Simulation summary

According to ωB97X-D3(BJ), the gas-phase protolysis NiCp2 + CH3CH2OH → Ni(CH3CH2O)Cp + CpH has a Ni-O distance (new bond in the first product) of 1.74 Å, a Ni-O Mayer bond order (new bond in the first product) of 0.98, a Hirshfeld charge on the Ni in the first product of 0.30 e, a H-C distance (new bond in the second product) of 1.11 Å and a H-C Mayer bond order (new bond in the second product) of 0.92.

At the ωB97X-D3(BJ) level, the gas-phase ligand exchange Ni(dmap)2 + AlH3 → NiH(dmap) + AlH2(dmap) (dmap: 1-dimethylamino-2-propoxide) shows a Ni-O distance (reacting bond in the first reactant) of 1.84 Å, a Ni-O Mayer bond order (reacting bond in the first reactant) of 1.19, a Hirshfeld charge on the Ni in the first reactant of 0.17 e, a Al-H distance (reacting bond in the second reactant) of 1.59 Å, a Al-H Mayer bond order (reacting bond in the second reactant) of 0.95 and a Hirshfeld charge on the Al in the second reactant of 0.49 e.